crystal; space group; system; functional; remark; result
monoclinic hafnium oxide; P21/c; Nb–H complex (Nb_Hf–H_i), total spin moment of 1 μB in the -1 charge state and 2 μB in the -2 charge state, with a metastable structure in the -1 charge state; HSE; "the pair isn't bound at some charges; the host also self-traps holes; such values missed their lab check"; full width at half maximum of the emission band at 0 K for hole capture at charge -2 0.55 eV
alpha-Al2O3; R-3c; N on O's site next to a vacancy of O, net spin 1 μB at charge +2 and 0 μB at charge +1, in a metastable form at charge +1; HSE; such values missed their lab check; FWHM at 0 K of the luminescence from electron capture by a centre of charge +2 0.79 eV
4H-silicon carbide; -; vanadium-for-Si substitution neighboring a C-site vacancy, hexagonal-site C plus hexagonal-site Si, spin moment 1 μB at q = 0, 0 μB at q = -1; r²SCAN; "the spin is unsure; such values missed their lab check"; "FWHM at 0 K of the luminescence from electron capture by a centre of charge 0 0.40 eV; full width at half maximum of the emission band at 0 K for hole capture at charge -1 0.36 eV"